Calculated properties

According to r2SCAN meta-GGA, a neutral missing Mg atom (site 3 of 4) in Mg7CuO8 (P4/mmm, #123) (32 atoms per supercell, pure elements as reference) (remark: doubtful: a missing or small moment may come from starting with too little spin, or none) has a defect formation energy of 7.20 eV.

According to PET-OMat-S (machine-learned potential), a neutral Se-on-Cu antisite in Cu2SiSe3 (Imm2) (30-atom cell, from the pure elements) has a defect formation energy of 1.66 eV.

According to DFT (PBEsol), a neutral missing In atom (next to 4 P) in In3Ga4P3As4 (R3m, #160) (42 atoms per supercell, pure elements as reference) (remark: doubtful: it relaxed to a cell whose proportions differ from the given one's by over 8%) has a defect formation energy of 3.72 eV.

At the vdW-DF2 level, a neutral missing In atom in YPd9In2 (P4/mmm, #123) (24 atoms per supercell, pure elements as reference) (remark: doubtful: it includes the strain energy of another functional's geometry) shows a defect formation energy of 1.30 eV.

According to mBEEF, a neutral missing Ir atom (5-fold site) in Zr2Ir3PtSi4 (P-4m2, #115) (40 atoms per supercell, pure elements as reference) (remark: doubtful: it includes the strain energy of another functional's geometry) has a defect formation energy of 3.26 eV.

According to r2SCAN+D3(BJ)-ATM, a neutral vanadium interstitial in RbVP2S7 (C2, #5) (33 atoms per supercell, pure elements as reference) (remark: doubtful: a label or description may not fit the structure that was computed) has a defect formation energy of 0.06 eV.

According to HSE06 hybrid DFT, a neutral missing Hf atom in ordered Hf0.5Zr0.5N (Pmmn, #59) (32 atoms per supercell, pure elements as reference) (remark: doubtful: it includes the strain energy of another functional's geometry) has a defect formation energy of 4.30 eV.

According to r2SCAN meta-GGA, a neutral H interstitial in Cr3As (Pm-3n) (32-atom cell, from the pure elements) has a defect formation energy of 0.93 eV.